Simulation summary

Formula, Space group, System, measured, Functional, Remark, Result
magnesium silicon arsenide (MgSiAs2), Pna21, -, -, PET-OMAD-S (machine-learned potential), -, atomic volume 23 Å³/atom
zinc-blende SnGe, -, "Ga_Sn center, 1 in every 16 substituted", -, r²SCAN, doubtful: it includes the strain energy of another functional's geometry, substitution energy 0.0 eV
Hf4C3N, Pm-3m, "Se substituting for C, 1 in 12", -, LDA, -, a 4.604 angstrom; average distance from the dopant site to its 6 nearest neighbors 2.472 angstrom; per-atom volume change ΔV/V0 3.568 %
InGaAsSb, R3m, -, -, RPBE, -, density of states within about 0.2 eV of the Fermi energy 0.073 states/eV per atom
Bi3Sb3Se4Te5, Cm, -, -, MACE-MPA-0+D3(BJ) (machine-learned potential), without LO-TO splitting, highest-frequency Γ mode without LO–TO splitting 180 1/cm
Co4NiPt2Cu5, Pmm2, -, -, r²SCAN, -, net magnetic moment μ 0.7 μB/atom
Ga5P2As3, Imm2, "(100) surface plane, slab thickness = 7.9 Å", -, r²SCAN, -, mean distance to the closest neighbouring atom 2.366 angstrom; film thickness (nucleus to nucleus) 6.532 angstrom; shortest interatomic distance 2.320 angstrom
NaCl-type sodium bromide, -, -, bulk modulus = 19.9 GPa (298 K), PBE, -, K0 19 GPa